Calculated properties

substitutional Co on an W site at the coincidence interface between tetragonal WSi₂(110) and Si-terminated cubic 3C-SiC(111), area per solute 0.71 nm², supercell with 4:9 surface cells, rotation angle 0.2°, in-plane strains in SiC of -1.7% and -2.5% | r2SCAN (remark: not checked against measurements; an idealized interface, with no sites tried inside the SiC; includes a transfer of charge that parted faces wouldn't have) | free-surface segregation energy from a substitutional site in bulk WSi2 (negative if bound) (solute on the SiC fracture surface) -0.08 eV
reaction of [WO₄]²⁻ with C₄H₆O₅ in water to give [WO₂(C₄H₃O₅)(OH)]²⁻ and H₂O, ligand, in any protonation state: L-malate | ωB97M-V/SMD//B3LYP-D4 with 12 explicit outer waters (remark: not checked against measurements, and ωB97M-V/SMD's mean absolute error on binding constants is 2.5 log units) | log10 of the equilibrium constant at 25 °C 7.5 | standard Gibbs energy of reaction at 25 °C -42.9 kJ/mol
Rh (rhodium metal) [Fm3̄m], Sc diffusing by the vacancy mechanism, substitutional on the Rh site, paired with V_Rh | optB86b-vdW on r²SCAN geometries (remark: not checked against measurements) | migration barrier (in all three dimensions) 1.81 eV | top of the highest hop in which the guest moves (above the lowest guest-vacancy pair) 0.69 eV | solute-vacancy binding energy (positive if they attract) 0.14 eV
ordered Hf₀.₅Zr₀.₅O₂ [Pc], nearest-neighbor F_O–Sr_Hf pair, polar orthorhombic phase, Hf and Zr in alternate (001) planes, charge 0, spin 1/2, on the O site with 2 Hf and 1 Zr at a mean 2.11 Å, about C1 symmetry, nucleus: Hf with 7 O at 2.01 to 2.25 Å, 2.19 Å from the atom with the most spin | PBEsol on HSE06 geometries (remark: this charge is never the stable one; the defect's images may have set the spin's place; the isotropic part lacks core polarization) | isotropic ¹⁷⁷Hf hyperfine coupling a -18.5 MHz | axial ¹⁷⁷Hf hyperfine coupling b (A∥ = a + 2b) -0.41 MHz
amorphous InZnO_x (In/Zn = 1/1), O atom (bonded to 2 In and 2 Zn; 3.40 Å from the defect) at an O vacancy holding one H (charge -1; as H on metal; the missing O was bonded to 1 In and 3 Zn; nearest metals Zn at 2.2 Å, Zn at 2.2 Å, Zn at 2.2 Å, In at 2.3 Å and Zn at 2.7 Å) | r2SCAN (remark: not checked against measurements; a learned potential made the glass; it may ionize in a larger cell; metals trap two of the electrons, and in HSE06 such forms are almost never as stable as charge +1; without the cell's charged background, about 0.2 eV higher per unit of positive charge; with the core hole its sign may differ) | initial-state O 1s binding-energy shift (relative to its element's mean in the defect-free film) 0.07 eV | initial-state O 1s binding-energy shift (relative to the same atom without the defect) 0.06 eV
a (001) superlattice of perovskite SrTiO3 and SrHfO3, 2 and 2 cation planes in turn, stress-free, space group Pmc21 | DD-PBE0 on r²SCAN+rVV10 geometries (remark: not checked against measurements) | calculated band gap 4.5 eV
monoclinic zirconium dioxide [P2₁/c], Ba_Zr, total magnetization (μB): 1 for q = +1, 0 for q = 0 | r2SCAN (remark: the same atoms are lower as another defect; from an extrapolated curve; such barriers missed their lab check, and real ones can be far lower) | classical capture barrier from the configuration-coordinate curves (electron capture at charge +1) 1.15 eV | Marcus capture barrier (electron capture at charge +1) 2.23 eV
single Pd adatom at a close-packed step on the Pt(100) surface | transition-state theory on r²SCAN+rVV10 (remark: this method missed its lab check on barriers; the program warned about an electronic state) | rate per path of descending the step by a hop (25 °C) 3.8e-06 s⁻¹ | rate per path of descending the step by a hop (100 °C) 0.015 s⁻¹ | rate per path of descending the step by a hop (250 °C) 190 s⁻¹ | rate per path of descending the step by a hop (400 °C) 35000 s⁻¹
(0001) face of beta-Si₃N₄ bearing 6.0 NH₂ and 6.0 NH species per square nanometre, N atom (in Cl3H5HfN3Ti; bonded to H, Ti and Hf) of the adsorbed product of the step Hf-N-H* + TiCl4 → Hf-N-TiCl3* + HCl (earlier: HfCl4 binds at N-H and loses Cl as HCl, then NH3 replaces the grafted group's Cl with NH2, releasing HCl (three times)), adsorbed at a surface density of 0.67 × 10¹⁴ per cm² | HSE06 ΔSCF on r²SCAN+rVV10 geometries (remark: its lab check passed, but had no case like this; the product may have lower forms) | core-level N 1s binding energy (from the vacuum level of the adsorbate-free surface, calibrated to one measured line) 400.07 eV | core-level N 1s binding-energy shift (relative to the substrate's own line) -0.36 eV
amorphous In-Zn oxide (In:Zn = 1:5), Zn atom (neighbours O at 1.94, 1.95, 1.99 and 2.04 Å; nearest metal Zn at 2.76 Å; 2.49 Å from the defect) at interstitial H (charge +1; as a hydroxyl; nearest metals Zn at 2.2 Å, Zn at 2.4 Å, Zn at 2.5 Å, Zn at 2.6 Å and Zn at 3.0 Å) | r²SCAN ΔSCF (remark: not checked against measurements; a learned potential made the glass; includes a lasting rearrangement of the glass; without the cell's charged background, about 0.2 eV higher per unit of positive charge) | core-level Zn 2p binding-energy shift (relative to its element's mean in the defect-free film) 0.28 eV
RuTi [Pm-3m], dissolved Na, rich limits set by the pure elements or spontaneous vacancies, ignoring other compounds | r2SCAN (remark: this method missed its lab check; this route is in doubt) | equilibrium activation energy of diffusion by Ru vacancies, from its most stable site (Ru-rich) 9.35 eV | equilibrium activation energy of diffusion by Ru vacancies, from its most stable site (Ti-rich) 5.24 eV
Cl₂ oxidation of the Si–H bond in Si(OSiH₃)₃-H in water (cluster model of native oxide on Si), single-step oxidation in 1 M etchant, 3 extra water molecules treated explicitly | ωB97M-V/C-PCM//B3LYP-D4 (remark: this method missed its lab check) | Gibbs energy barrier at 25 °C (largest rise from the reactants or any minimum reached first) 54.3 kJ/mol | log10 of the Eyring rate per bond in s⁻¹ (25 °C, 1 mol/L of etchant) 3.3
GaN (gallium nitride), nearest-neighbor Al_Ga–Sc_Ga pair, charge 0, atom: Al with 4 N at 1.88 to 1.91 Å, part of the defect | r2SCAN | Bader charge of Al (ground state) 2.41 e
clean GaP(110) slab, reaction InCH3(g) → InCH3* (adsorption of a growth species), 1.25 nm² supercell | rev-vdW-DF2//r²SCAN+rVV10 (remark: not checked against measurements) | adsorption energy (negative if bound) -1.81 eV
β-gallium(III) oxide [C2/m], nearest-neighbor Ca_Ga–Liᵢ pair, charge +1, spin 1/2, on the Ga site with 6 O at a mean 2.00 Å, about C1 symmetry, nucleus: Ca with 6 O at 2.14 to 2.31 Å, part of the defect, 2.31 Å from the atom with the most spin | HSE06 (remark: the isotropic part lacks core polarization) | isotropic ⁴³Ca hyperfine coupling a 2.08 MHz | axial ⁴³Ca hyperfine coupling b (A∥ = a + 2b) -0.51 MHz
α-aluminum oxide, nearest-neighbor Ca_Al–Hf_Al pair, charge -1, spin 1/2, about C3 symmetry, nucleus: O with 2 Al at 1.81 to 1.82 Å, 1 Hf at 2.13 Å and 1 Ca at 2.29 Å, 2.13 Å from the atom with the most spin, mean of 3 alike | DD-PBE0 on HSE06 geometries | isotropic ¹⁷O hyperfine coupling a -3.79 MHz | axial ¹⁷O hyperfine coupling b (A∥ = a + 2b) -2.89 MHz | quadrupole coupling eQVzz/h of ¹⁷O -3.43 MHz | net spin on the atom (in its Voronoi cell) 0.035 electrons
surface step NH₃* + F* → NH₂* + HF* on an Ir(211) slab carrying 12.8 preadsorbed F atoms per nm², surface cell area 1.09 nm² | r²SCAN+rVV10//rev-vdW-DF2 (remark: not checked against measurements; the layer rearranges into a higher form than its reference, and a lower one may exist; an adsorbed state may be short-lived) | reaction energy (each species adsorbed separately) -0.33 eV
a free-standing (10-10) film of 6 cation layers cut from wurtzite (P63mc) ZnO, 2×1 cell, bare, doped with 1 In for Zn and 1 N for O per 34 Å² cell, dopants in the second cation layer | PBEsol on r²SCAN+rVV10 geometries (remark: not checked against measurements) | solution energy (taking up bixbyite In2O3 and NH3 and giving off wurtzite ZnO and H2O) 1.693 eV per In | change on doping in the vacuum-level step (face near the dopants minus far face) -0.01 eV
adsorbate-free TiN(100), one impact of a neutral 35 eV Ar atom, polar angle 0°, aim offset 0.1 Å from the middle of the largest open gap between the top atoms, incoming line 1.40 Å from N (top) and 1.58 Å from N (top), 0 K substrate | RPBE molecular dynamics (remark: not checked against measurements; one trajectory, not a mean) | greatest depth of the Ar (below the host's highest atom, negative above it) 0.23 Å | greatest recoil energy of any of the slab's atoms 5.86 eV
rhombohedral LaAlO3 [R-3c], Pd on La's site | HSE06 (remark: less sure for a partly filled d or f shell; r2SCAN misplaces the host's 4f levels; the host's gap may be too narrow) | transition level above valence band (+1/0) 0.81 eV | transition level below conduction band (+1/0) 4.67 eV | transition level above valence band (0/-1) 1.79 eV | transition level below conduction band (0/-1) 3.69 eV | transition level above valence band (-1/-2) 2.38 eV | transition level below conduction band (-1/-2) 3.10 eV
thermal ALD of Ni on Ni(111) from Ni(tmeda)Cl2, then CH3CH2I, then H2, doses: 10 Pa for 2 s then 100 Pa for 10 s then 100 Pa for 10 s, with 5 s purges, tmeda: tetramethylethylenediamine | a mean-field microkinetic model on optB88-vdW//rev-vdW-DF2 (worse than guessing on published processes) (remark: this model missed its lab check; the model has no sink for the precursor's carbon, so any that stays limits growth; self-limited growth) | net Ni growth per cycle (200 °C) 1.5 atoms/nm² | net Ni growth per cycle (300 °C) 3.0 atoms/nm² | net Ni growth per cycle (400 °C) 3.7 atoms/nm²
isolated slab with 6 metal-atom layers built from bulk ferroelectric Pca21 Hf₀.₅Zr₀.₅O₂ in the (010) orientation, polar axis c, Hf and Zr in alternate planes, 2×1 cell, bare, doped with 1 Sr for Hf and 1 O vacancy per 53 Å² cell, dopants in the outermost cation layer | r²SCAN+rVV10 (remark: not checked against measurements) | mean change on doping in the bond vectors of cation layer 1 (counted from the face near the dopants) 0.75 Å | mean change on doping in the bond vectors of cation layer 2 (counted from the face near the dopants) 0.19 Å | mean change on doping in the bond vectors of cation layer 3 (counted from the face near the dopants) 0.06 Å | mean change on doping in the bond vectors of cation layer 4 (counted from the face near the dopants) 0.03 Å | mean change on doping in the bond vectors of cation layer 5 (counted from the face near the dopants) 0.01 Å | mean change on doping in the bond vectors of cation layer 6 (counted from the face near the dopants) 0.01 Å
a shorted capacitor of polar (Pca21) Hf0.5Zr0.5O2 (001) between O-ended IrO2(100) electrodes, 8 cation planes thick, ordered alloy, rutile IrO2 strained to fit the film, abrupt single-domain model, polarization counted from cubic fluorite, with 1/2 N added for each outermost cation at its top interface, polarized toward the top interface, at the interface that the polarization points toward | r²SCAN+rVV10 (remark: not checked against measurements; the film reconstructed here) | greatest height of the film's O beyond its outermost cations 1.17 Å
α-cristobalite SiO₂(101) with 4.9 Q³ silanols/nm², C atom (in C6H16HfN2O; bonded to 3 H and C; one of 2 alike) of the adsorbed product of the step O-Hf(NEtMe)3* + O → O-HfO(NEtMe)2* + NEtMe (earlier: Hf(NEtMe)4 binds at O-H and loses NEtMe as HNEtMe), adsorbed at a surface density of 0.61 × 10¹⁴ per cm² | PBEsol ΔSCF on r²SCAN+rVV10 geometries (remark: its lab check passed, but had no case like this; the product may have lower forms) | core-level C 1s binding energy (from the vacuum level of the adsorbate-free surface, calibrated to one measured line) 290.26 eV
zinc-blende InAs [F-43m], Mo on In's site, charge +1, 2 unpaired electrons, no free-carrier scattering, 1e20 defects/cm³ | r²SCAN + T-matrix and Boltzmann transport (remark: this method missed its lab check on dopants that give free carriers; the defect's scattering is probably a little low; leaves out scattering by the defect's spin or reorientation; the host's gap nearly or wholly closes in this functional) | lattice thermal conductivity at 200 K 27.5 W/(m K) | lattice thermal conductivity at 400 K 13.8 W/(m K) | lattice thermal conductivity at 600 K 8.76 W/(m K)
SiH₃SiH₂ adsorbed on Si-terminated CoSi₂(111) precovered with 3.4 (EtCp) per nm², surface cell area 1.49 nm² | RPBE//rev-vdW-DF2 (remark: the same calculation in rev-vdW-DF2 missed its lab check on clean surfaces; the layer has a lower arrangement that the search missed) | formation energy (against SiH4(g) and H2(g)) 0.56 eV
hydroxylated w-ZnO(0001) with a bridging OH coverage of 5.6 nm⁻², C atom (in C4H9O; bonded to O and 3 C) of the adsorbed product of the step OH* + tBuOH → OtBu* + H2O, adsorbed at a surface density of 0.92 × 10¹⁴ per cm² | PBEsol ΔSCF on r²SCAN+rVV10 geometries (remark: the slab has an unscreened polarization field; the slab's own field lowers the top's lines by roughly 0.2 eV against the substrate's; the product may have lower forms) | core-level C 1s binding energy (from the vacuum level of the adsorbate-free surface, calibrated to one measured line) 290.02 eV
isolated Ni atom adsorbed on the basal plane of single-layer 1T-SnS₂ | transition-state theory on r²SCAN+rVV10 (remark: this method missed its lab check on barriers; may depend on the cell and k-mesh) | rate per path of hopping in the easiest direction (25 °C) 7.1e-15 s⁻¹ | rate per path of hopping in the easiest direction (100 °C) 2.1e-09 s⁻¹ | rate per path of hopping in the easiest direction (250 °C) 0.0035 s⁻¹ | rate per path of hopping in the easiest direction (400 °C) 10 s⁻¹
Si–Si bond-breaking reaction in H2O solution between the OH⁻ anion and a corner SiH-Si unit of the H-saturated Si10 cage representing a silicon (111) facet, 3 added explicit waters, c(etchant) = 1 mol/L, along the associative path | ωB97M-V/C-PCM//B3LYP-D4 (remark: this method missed its lab check; the change with temperature is unreliable) | log10 of the Eyring rate per bond in s⁻¹ (80 °C, 1 mol/L of etchant) 3.2
Hf0.5Zr0.5O2/SiO2 on Si(001), O atom (bonded to 3 Si at 1.75 to 1.86 Å; 4.3 Å from the defect's centre; 0.1 Å into the amorphous SiO2 from the Si/SiO2 interface at the channel's lower face) at an O vacancy (charge +2; 1.7 Å into the amorphous SiO2 from the SiO2/Hf0.5Zr0.5O2 interface nearest the channel's lower face) in a stack | PBEsol ΔSCF on HSE06 geometries (remark: atoms' shifts narrowly missed their lab check; one small model of the interface) | core-level O 1s binding-energy shift (relative to the same atom without the defect) 1.92 eV | initial-state part of the O 1s shift (relative to the same atom without the defect) 2.10 eV | final-state (screening) part of the O 1s shift (relative to the same atom without the defect) -0.18 eV
SiH₃Cl adsorbate on the Si-terminated (011) surface of IrSi (axis setting b < a < c) precovered with 10.2 F atoms per nm², surface cell area 1.57 nm² | rev-vdW-DF2 (remark: the surface itself rearranges; the layer rearranges into a lower form than its reference; an adsorbed state may be short-lived; it may split as it lands; the layer has a lower arrangement that the search missed; the search may have missed a lower arrangement of the layer; may include a further rebuilding of the surface) | shortest bond from adsorbate H to surface Ir 1.89 Å | longest Si-H bond length within the adsorbate 1.57 Å | Si-Cl bond length within the adsorbate 2.04 Å
4H-silicon carbide, nearest-neighbor Al_Si–V_C pair, hexagonal (h) C site and quasicubic (k) Si site, spin moment 0 μB (q = +1) and 1 μB (q = 0), metastable at q = +1 | HISS | mass-weighted displacement ΔQ between the charge states (+1/0) 1.37 amu^½ Å | largest displacement of an atom between the charge states (+1/0) 0.13 Å